At the DFT-HSE06 level, tetragonal Al₃NSb₂ (I-4m2) shows a density of electronic states g(E) within roughly 0.2 eV on either side of the Fermi level of 0.048 states/eV per atom.

According to PBEsol+SOC, CrFePt2 (I-4m2) has a density of electronic states g(E) within roughly 0.2 eV on either side of the Fermi level of 0.929 states/eV per atom, a highest spin moment of any atom of 2.833 μB and a max. abs. orbital moment on a single atom of 0.092 μB.

According to OFR2, orthorhombic NbRu₃ (Pmm2) has a density of electronic states g(E) within roughly 0.2 eV on either side of the Fermi level of 1.047 states/eV per atom and a Fermi velocity averaged over the Fermi surface of 3.660 10⁵ m/s.

At the r2SCAN-L level, tetragonal Ru₂Ni₃Ag (P4/mmm) shows a density of electronic states g(E) within roughly 0.2 eV on either side of the Fermi level of 1.359 states/eV per atom.

According to PBEsol+SOC, hexagonal PuCl₃ (P6₃/m) (biaxially strained by +3% in the (0001) plane) (remark: doubtful) has a density of electronic states g(E) within roughly 0.2 eV on either side of the Fermi level of 2.027 states/eV per atom.

According to DFT (LDA), tetragonal InY₂Ag (P4/mmm) has a density of electronic states g(E) within roughly 0.2 eV on either side of the Fermi level of 0.782 states/eV per atom and a Fermi velocity averaged over the Fermi surface of 3.219 10⁵ m/s.

According to SOGGA, orthorhombic TaTiSi (Fmmm) (same cell size and shape as HfTiSi) has a density of electronic states g(E) within roughly 0.2 eV on either side of the Fermi level of 0.713 states/eV per atom.

At the optB88-vdW level, tetragonal Sc₂Rh₄ZnGa (P4/mmm) shows a density of electronic states g(E) within roughly 0.2 eV on either side of the Fermi level of 0.318 states/eV per atom.

According to DFT-PBEsol, cubic LiRh₂Al (Fm-3m) has a density of electronic states g(E) within roughly 0.2 eV on either side of the Fermi level of 0.705 states/eV per atom and a Fermi velocity averaged over the Fermi surface of 5.448 10⁵ m/s.

At the MN12-L level, tetragonal NbRh₂Al (P4/mmm) shows a density of electronic states g(E) within roughly 0.2 eV on either side of the Fermi level of 0.505 states/eV per atom and a Fermi velocity averaged over the Fermi surface of 6.215 10⁵ m/s.

At the WC level, orthorhombic SrHg₂O₃ (Immm) shows a density of electronic states g(E) within roughly 0.2 eV on either side of the Fermi level of 0.222 states/eV per atom.

According to HSE03, cubic ScCu₄In (F-43m) (uniaxial [001] strain of +2.4%) has a density of electronic states g(E) within roughly 0.2 eV on either side of the Fermi level of 0.085 states/eV per atom, a strain energy of 3.193 meV atom⁻¹ and a σ (uniaxial, tension positive) of 2.958 GPa.

At the HSE03+SOC level, tetragonal PtAuAgZn (P4mm) shows a density of electronic states g(E) within roughly 0.2 eV on either side of the Fermi level of 0.238 states/eV per atom and a Fermi velocity averaged over the Fermi surface of 11.56 10⁵ m/s.

At the LDA+SOC level, tetragonal Co₂Pt₂IrAl (P4mm) shows a density of electronic states g(E) within roughly 0.2 eV on either side of the Fermi level of 1.169 states/eV per atom, a highest spin moment of any atom of 1.765 μB and a max. abs. orbital moment on a single atom of 0.085 μB.

According to vdW-DF3-opt1, hexagonal ZrCuAl (P6₃/mmc) (same cell size and shape as TiCuAl) has a density of electronic states g(E) within roughly 0.2 eV on either side of the Fermi level of 0.684 states/eV per atom.

According to r2SCAN+rVV10, trigonal TaVCSe₂ (P3m1) has a density of electronic states g(E) within roughly 0.2 eV on either side of the Fermi level of 0.227 states/eV per atom.

According to DFT-PBEsol, trigonal Zr₃NbGa₂N₂ (P3m1) has a density of electronic states g(E) within roughly 0.2 eV on either side of the Fermi level of 0.456 states/eV per atom, a Voigt–Reuss–Hill shear modulus of 92.91 GPa, a Young's modulus (Voigt–Reuss–Hill average) of 234.5 GPa, an elastic stiffness c11 of 274.8 GPa, an elastic stiffness c12 of 93.95 GPa and an elastic stiffness c13 of 121.4 GPa.

At the r2SCAN+D3(BJ)-ATM level, A15 Ti₃Ir shows a density of electronic states g(E) within roughly 0.2 eV on either side of the Fermi level of 1.238 states/eV per atom.

At the r2SCAN+rVV10 level, NiAsTe (P3m1) shows a density of electronic states g(E) within roughly 0.2 eV on either side of the Fermi level of 0.370 states/eV per atom and a Fermi velocity averaged over the Fermi surface of 7.914 10⁵ m/s.

According to DFT-r2SCAN, monoclinic IrIn₂ (C2/m) has a density of electronic states g(E) within roughly 0.2 eV on either side of the Fermi level of 0.422 states/eV per atom.

According to DFT (LDA), tetragonal AgCuZnGeTe₄ (I-4) has a density of electronic states g(E) within roughly 0.2 eV on either side of the Fermi level of 0.122 states/eV per atom.

At the WC level, trigonal Fe₂CoIr₆ (P-31m) (biaxially strained by +4.5% in the (0001) plane) shows a density of electronic states g(E) within roughly 0.2 eV on either side of the Fermi level of 1.071 states/eV per atom, a spin polarization P close to the Fermi level of -10.20 % and a highest spin moment of any atom of 2.660 μB.

At the rev-vdW-DF2 level, tetragonal WPt₂Cu (P4/mmm) (biaxially strained by +1.5% in the (100) plane) shows a density of electronic states g(E) within roughly 0.2 eV on either side of the Fermi level of 0.485 states/eV per atom, a Fermi velocity averaged over the Fermi surface of 5.367 10⁵ m/s, a strain energy of 8.227 meV atom⁻¹ and a mean in-plane stress (negative in compression) of 6.114 GPa.

At the DFT-r2SCAN level, BaNiCu2 (R3m) shows a density of electronic states g(E) within roughly 0.2 eV on either side of the Fermi level of 0.547 states/eV per atom and a Fermi velocity averaged over the Fermi surface of 4.953 10⁵ m/s.